compound	system	functional	remark	infrared intensity (per cell, field normal to the surface) [km/mol]
bare silicon (001) surface with a 2×1 reconstruction	band of the wag of SiH2 bonded to C and Si (mixed with the C-Si stretch of SiH2 bonded to C and Si; one mode per cell) at the reacting site after the step Si2H6(g) → Si2H5* + H* (at the two atoms of one dimer (bare Si and bare C)), 2.4 nm² cell	rev-vdW-DF2	not checked against measurements; the product may have lower forms	18
α-cristobalite SiO₂(101) surface with 4.9 single silanol groups per nm²	band of the Si-O stretch of OH bonded to Si (mixed with the bend of OH bonded to Si; motion of the slab's own bonds; one mode per cell) at the reacting site before the step Hf-O-H* + SiH3(NiPr2) → Hf-O-SiH3* + HNiPr2 (earlier: HfCl4 binds at O-H and loses Cl as HCl, then H2O replaces the grafted group's Cl with OH, releasing HCl (three times)), 1.6 nm² cell	rev-vdW-DF2	not checked against measurements	55